{"formula": "amorphous InGaZnO4 of low density (5.24 g/cm³)", "case": "Zn atom (neighbours O at 1.86, 1.94, 2.14 and 2.17 Å; H at 1.76 Å; nearest metal Zn at 2.87 Å; 1.76 Å from the defect) at interstitial H (charge 0; as H on metal; nearest metals Zn at 1.8 Å, Ga at 3.1 Å, Zn at 3.2 Å, In at 3.2 Å and In at 3.3 Å)", "xc": "LAK on r2SCAN geometries", "remark": "a learned potential made the glass; the isotropic part lacks core polarization; this form is never the stable one in HSE06", "isotropic part of the ⁶⁷Zn hyperfine interaction [MHz]": -93.0, "⁶⁷Zn hyperfine principal value (smallest in magnitude) [MHz]": -73.0, "intermediate-magnitude ⁶⁷Zn A-tensor principal component [MHz]": -93.0, "⁶⁷Zn hyperfine tensor eigenvalue of greatest magnitude [MHz]": -114}